Computed values

trimethylchlorosilane adsorbed on clean Cu2O(111), coverage 0.81 per nm², reacted: split into SiC3H9 (on Cu and O) and Cl (on Cu), 1 Si-Cl bond opened by RPBE-D3//r2SCAN+rVV10 (remark: not checked against measurements; other products may be lower) → E_ads for reactive adsorption from the gas phase (negative if exothermic) -1.84 eV
reaction Ru(C6H6)(tmm)* → Ru(CH2C(CH)CH2)(C6H6)* + H* on Ru(0001) precovered with 12.6 O per nm², 1.59 nm² cell, tmm: trimethylenemethane by r2SCAN+rVV10//rev-vdW-DF2 (remark: the same calculation in rev-vdW-DF2 missed its lab check on clean surfaces' barriers; the barrier may be too low, as DFT didn't follow the whole path; any barrier to entering the layer is left out) → transition-state energy referenced to the vapor-phase reactant -0.41 eV
Me-amd* + H2O* → HMe-amd* + OH* on the Ir(111) surface, HMe-amd: N,N'-dimethylacetamidine, Me-amd: N,N'-dimethylacetamidinate by rev-vdW-DF2 → oxygen-hydrogen distance in the activated complex (bond being broken) 1.16 Å, N···H distance in the TS geometry (bond making) 1.39 Å, modulus of the imaginary harmonic frequency of the transition structure on a rigid slab 650 cm⁻¹, net Bader charge of the adsorbate at the transition state -0.53 e, change in forward activation energy on including zero-point energy -0.11 eV
splitting of adsorbed SiHCl into adsorbed SiH and one chlorine adatom on the silicon-terminated (210) face of HfSi (axis lengths b < c < a) by harmonic transition-state theory on optB88-vdW//rev-vdW-DF2 (remark: the same calculation in rev-vdW-DF2 missed its lab check on barriers) → log10 of the forward rate constant in s⁻¹ at 200 °C 12.0, log10 of the forward rate constant in s⁻¹ at 300 °C 12.1, log10 of the forward rate constant in s⁻¹ at 400 °C 12.2, lg(k_rev/s⁻¹) at 300 °C, site-normalised, unit coverages 10.0
MoSi2 (C11b structure) with Mo replaced by Cl at the (112)[1-10] STGB, 2.44 at/nm² of solute by DFT (r2SCAN) → shortest chlorine-silicon distance 2.45 Å, shortest chlorine-molybdenum distance 2.59 Å, Δδn (normal expansion, relative to clean GB) 0.23 Å
hexagonal Ti3SiC2 (P6_3/mmc), r2SCAN-optimized geometry by r2SCAN + Boltzmann transport with a constant relaxation time (remark: this method missed its lab check on Hall coefficients for a constant mean free path) → ordinary low-field Hall coefficient RH for B ∥ a at 295 K (negative for electrons) -7.09 ×10⁻¹⁰ m³/C, ordinary weak-field Hall coefficient at 295 K with the field along the c axis (negative for electron-like carriers) 0.436 ×10⁻¹⁰ m³/C, ordinary Hall effect (OHE) coefficient averaged over orientations at 295 K (weak field, negative for electrons) -4.58 ×10⁻¹⁰ m³/C
clean Mo(110) surface, bis(ethylbenzene)molybdenum adsorbed on a full inhibitor layer of acetic acid (bound by AcOH → C2H3O* + O* + ½ H2; 3.9 per nm²), in-plane cell area 1.54 nm² by optB88-vdW//r2SCAN+rVV10 (remark: not checked against measurements; its electronic state is in doubt) → molecular adsorption energy (negative if bound) -1.47 eV
monoclinic ordered Sc0.125Al0.875N (Cm), carbon-for-aluminum substitution, chemically ordered alloy, 2a site, 4 N neighbors, mean bond length 1.91 Å by hybrid DFT (HSE06) (remark: a charge may not be stable; the host's gap may be too narrow; this method missed its lab check) → ε(−1/−2) − Ev 5.01 eV, Ec − ε(−1/−2) 0.37 eV, ε(−2/−3) − Ev 5.19 eV, Ec − ε(−2/−3) 0.18 eV